Calculated properties

| crystal | space group | case | method | remark | result |
|---|---|---|---|---|---|
| Ge₂ZnS₂Te | P3m1, #156 | same cell size and shape as Ge₂SnS₂Te | HSE | - | computed band gap 0.70 eV |
| CdSnZn₂Te₄ | I4̄, #82 | - | GGA-PBEsol | - | volume 33.1 Å³ per atom |
| Ba3SrGa4Si4 | P-6m2 | - | MS-PBEl | - | density of states within about 0.4 eV of the Fermi level 0.428 states/eV per atom |
| Ti4MoWC4 | Pm | - | GGA-PBEsol | - | volume 11.4 Å³ per atom |
| SrCd₃O₄ | Pm3̄m, #221 | same cell size and shape as Cd₃HgO₄ | GGA-PBEsol | without LO-TO splitting | highest zone-center phonon 472 cm⁻¹ |
| MgZrCuZn | F4̄3m, #216 | - | vdW-DF3-opt1 | - | volume 16.3 Å³ per atom |
| 1T-TiS2 | P-3m1 | - | LDA | - | density of states within about 0.2 eV of the Fermi level 0.236 states/eV per atom; mean Fermi velocity 3.847 10⁵ m/s |
| ordered Mg₀.₅Cd₀.₅SnP₂ | I4̄, #82 | - | HISS | - | computed band gap 2.20 eV |
| Mg₆InSn | P4/mmm, #123 | - | GGA-PBEsol | without LO-TO splitting | highest zone-center phonon 242 cm⁻¹ |
| HgGaAlTe₂SSe | P1, #1 | - | SevenNet-l3i5+D3(BJ) (machine-learned potential) | - | shear modulus (Hill average) 15.36 GPa; Young's modulus (Hill average) 40.16 GPa; highest zone-centre vibration of the computed cell 409.2 cm⁻¹; energy of mixing from HgGaAlS3Se and HgGaAlTe3Se in the P1 structure 11.48 meV/atom; Poisson's ratio (Hill average) 0.307; longitudinal speed of sound in a polycrystal 3.131 km/s |
| NiCoS₂ | R3̄m, #166 | - | SCAN | - | density of states within about 0.2 eV of the Fermi level 0.572 states/eV per atom; mean Fermi velocity 2.291 10⁵ m/s; spin polarisation near the Fermi level -67.52 %; largest spin moment on one atom 0.816 μB |
| RbMgSbBr6 | P312 | - | GGA-PBEsol | - | shear modulus (Hill average) 4.99 GPa; Young's modulus (Hill average) 13.24 GPa; elastic constant C11 26.49 GPa; elastic constant C12 14.18 GPa; elastic constant C13 9.45 GPa |
| kesterite Cu₂ZnSnSe₄ | - | +1.5% shear, axes [110] and [001] | r²SCAN | - | lowest optical phonon at the zone centre (negative if imaginary) 60.95 cm⁻¹ |
| KS | Immm, #71 | - | GGA-PBEsol | doubtful: it relaxed to a cell whose proportions differ from the given one's by over 8% | static dielectric constant 5.2 |
| ordered Mg₀.₅Zn₀.₅RhN | P4/mmm, #123 | - | WC | without LO-TO splitting | highest zone-center phonon 737 cm⁻¹ |
| TiMo₂GaC₂ | P6₃/mmc, #194 | - | vdW-DF3-opt1 | - | volume 11.9 Å³ per atom |